| crystal | space group | case | method | remark | result |
|---|---|---|---|---|---|
| In3Al2GaAs3Sb3 | Cm | Ge substituting for In (site 2 of 2), 16.7% Ge | PBE | doubtful | near-Fermi-level density of states (DOS, window half-width ≈ 0.4 eV) 0.152 states/eV per atom |
| tetragonal CsAuCl3 perovskite | I4/mmm | neutral Au vacancy (2-fold site), 30-atom cell, from the pure elements | PBE | doubtful: it includes the strain energy of another functional's geometry | defect formation enthalpy ΔHf 0.94 eV |
| stannite copper manganese tin sulfide | - | magnesium dopant on a copper site, with 12.5% magnesium | PBE | - | near-Fermi-level density of states (DOS, window half-width ≈ 0.4 eV) 0.183 states/eV per atom; spin polarisation in the vicinity of the Fermi level -23.70 %; total magnetic moment per cell 19.03 μ_B; highest spin moment of any atom 4.065 μ_B |
| 3C-SiC | F-43m | (110) surface, 7.8 Å film, hydrogen-capped | MS2 | - | EA 2.94 eV |
| TaS2 | R-3m | sheet, 5 layers | rSCAN | - | density of states at the Fermi level 0.462 states/eV per atom |
| intermetallic TiMoAl₄ | P2/m, monoclinic | - | EAM (force field) | doubtful: it relaxed to a cell whose proportions differ from the given one's by over 8% | G_VRH 18.63 GPa; Hill-averaged Young's modulus 49.98 GPa |
| Al₂GaP₂As (112̄0) | P3m1, trigonal | 7.8-Å-thick slab | r²SCAN | - | ionization potential (IP) 5.76 eV |
| RbInS₂ (rubidium indium sulfide) | I4̄2d, tetragonal | (1 1 0)-oriented surface, 10.4-Å-thick slab | LDA | doubtful: it includes the strain energy of another functional's geometry | surface energy σ 0.45 J m-2 |
| Al₄GeO₈ (0 0 1) | C2/m, monoclinic | 22.7-Å-thick slab | LAK | - | computed minimum direct band gap 2.989 eV |
| LiC₆ (lithium carbide) | Cmmm, orthorhombic | boron dopant on a carbon site, 1 in every 24 substituted | PBE | - | near-Fermi-level density of states (DOS, window half-width ≈ 0.4 eV) 0.146 states/eV per atom |
| K4BePAs | R3m | (11-20) surface, 14.2 Å film | PBE | - | ionization potential (IP) 2.72 eV |
| B1 indium(III) phosphide (1 1 0) | - | 3.9-Å-thick slab | PBE | - | mean nearest-neighbour distance 2.547 angstrom; slab thickness d between the centres of the outermost atoms 2.224 angstrom; shortest interatomic distance 2.547 angstrom |
| Hf₂ZrMoC₄ (hafnium zirconium molybdenum carbide) | C2/m, monoclinic | (0 1 0)-oriented surface, 4.9-Å-thick slab | PBE | - | vacuum work function 3.67 eV |
| B₄Al₄P₆SbAs | Imm2, orthorhombic | - | SCAN | doubtful: the gap is so narrow that the bands may be inverted | average electron effective mass 0.51 mₑ |
| ScAlN2 | - | (11-20) film, about 8 Å thick ({110} on the underlying cubic axes), with B for the outermost Al | PBE | - | ionization potential (IP) 3.67 eV |
| ZrSnS₄ (zirconium tin sulfide) | P2/m, monoclinic | atomically thin sheet, 2-layer | r2SCAN+rVV10 | - | EA 6.38 eV |